MgZn<sub>2</sub>Cd<sub>3</sub>O<sub>6</sub> [#8]
functional: HSE06
theoretical bandgap energy: 1.8 eV

K<sub>2</sub>Te [#225], point defect I<sub>Te</sub>, substituted fraction x = 1/8
functional: PBEsol+D3(BJ)
remark: doubtful
total magnetization of the cell: 0.245 μB
maximum atom-resolved spin moment: 0.003 μB

Si<sub>3</sub>CGe<sub>2</sub> [#156], neutral point defect V<sub>Si</sub> (next to 1 C), relative to the pure elements, supercell of 24 atoms
functional: RPBE
remark: doubtful: it includes the strain energy of another functional's geometry
formation energy E<sub>f</sub>: 0.9 eV

HfNbS<sub>4</sub> [#164]
functional: r2SCAN+D3(BJ)
unit cell dimension a: 3.502 angstrom
c lattice constant: 11.72 angstrom

K<sub>3</sub>Ta<sub>2</sub>NbO<sub>9</sub> [#123], neutral point defect Nb<sub>Ta</sub>, 30-site supercell
functional: HSE06@PBE
theoretical widest DOS gap near the Fermi level E<sub>F</sub>: 3.525 eV
theoretical energy gap between occupied and unoccupied states: 3.525 eV

Al<sub>3</sub>InN<sub>4</sub> [#215]
functional: r2SCAN
remark: doubtful: it includes the strain energy of another functional's geometry
enthalpy of mixing ΔH<sub>mix</sub> from the F-43m end members InN and AlN: 56.25 meV/atom

thortveitite-type Sc<sub>2</sub>Si<sub>2</sub>O<sub>7</sub>, (110) facet, 5.0 Å slab
functional: CHGNet 0.3.0+D3(BJ) (machine-learned potential)
surface energy: 1.0 J/m^2

TaCu [#166], (10-10) facet, 5.6 Å slab
functional: PBEsol
work function: 4.5 eV